Computed values

Formula & Case & Functional & Remark & (0/-1) defect level below the bottom of the conduction band [eV] & (0/-1) defect level above the top of the valence band [eV] \\
\hline
N on O's site in amorphous InGaZnO4 of low density (5.53 g/cm³) & at an O site originally bonded to Ga at 1.87 Å, In at 2.11 Å, In at 2.24 Å, In at 2.42 Å & DD-PBE0 & a learned potential made the glass; not checked against measurements, and a related check on crystals missed; a single hole may be bound too weakly; one site in one model & 1.51 & 2.00 \\